Simulation summary

HSE06@PBE predicts that a two-dimensional (2D) nanosheet of WSe2 (+1% in-plane biaxial strain) has a calculated band-gap energy of 1.91 eV.

GW (G0W0 from PBE) gives TiO2 [P42/nmc] (lattice fixed to that of HfO2) a calculated band-gap energy of 2.97 eV. As measured, unstrained TiO2 (phase not stated) has a band gap of 3.0 eV (bulk).

WC gives h-ScN [P63/mmc] (-2% uniaxial strain along [0001]) a calculated band-gap energy of 0.29 eV. Measurements on unstrained ScN (Fm-3m) find a band gap of 0.9 eV.

GGA-PBEsol gives AgAuSn2 [P-3m1] a calculated band-gap energy of 0.00 eV.